{"compound": "wurtzite AlSb", "method": "PET-MAD-S 1.6 (machine-learned potential)", "relative energy vs. the sphalerite-type polymorph [meV/atom]": 8.53}
{"compound": "Ti₂S₂SeTe", "system": "nanosheet, in the Zr₂S₂SeTe lattice", "method": "PBE", "mean nearest-neighbour (NN) spacing [Å]": 2.544, "thickness t measured between outermost atomic centres [Å]": 2.999, "⟨d⟩ from the Ti site to its 6 NNs [Å]": 2.609}